When the initial uptake of trichloro(cyclopentadienyl)hafnium after the inhibitor butanethiol (100 Pa; a full layer wherever it stays) on bare Cu(111) versus amorphous SiO2 with 4.1 OH per nm² (precursor at 10 Pa) is calculated with transition-state theory on r²SCAN+rVV10 (no better than guessing on published processes) (remark: this method missed its lab check on sticking probabilities; first steps on ideal surfaces, not a film's selectivity; one patch of a glass that a learned potential made; the limits are for a further step that takes 1 s or no time; the slab has a lower form; this approach missed its lab check on selectivity; uptake on Cu(111) is rough; uptake on SiO2 may be too low), the lower bound on the base-10 logarithm of the uptake rate on Cu(111) relative to SiO2 at 150 °C is -46.0, the lower bound on the base-10 logarithm of the uptake rate on Cu(111) relative to SiO2 at 250 °C is -37.0, the log10(uptake rate on Cu(111) / uptake rate on SiO2) at 150 °C, upper limit is -41.5 and the log10(uptake rate on Cu(111) / uptake rate on SiO2) at 250 °C, upper limit is -33.3.